Simulation summary

- ordered Mo0.5W0.5Se3 in P4mm, No. 99: GGA-PBE E_form 0.10 eV atom⁻¹
- HgSnMgO3 in Pmm2, No. 25, at a pressure of 12 GPa: HSEsol calculated bandgap 0.00 eV
- Cu2AlGaO4 in P312, No. 149: HSE (remark: doubtful: it includes the strain energy of another functional's geometry) energy per atom referenced to the P-3m1 atomic arrangement -4.109 meV atom⁻¹
- RuWNiAl in F-43m, No. 216, using the RuCoNiAl cell parameters: r²SCAN calculated bandgap 0.00 eV